Simulation summary

solid Ag3(C5HF6N2)3 (C5HF6N2 has SMILES FC(F)(F)c1cc(C(F)(F)F)[n-]n1), disordered molecular crystal modeled as ordered, space group P-1, 2 formula units in the primitive cell / rev-vdW-DF2 / d_avg(Ag–N) 2.084 Å / shortest intermolecular fluorine–fluorine contact distance 2.70 Å / intermolecular d_min(F···C) 3.02 Å / intermolecular d_min(F···H) 2.60 Å / shortest intermolecular silver–silver contact distance 3.08 Å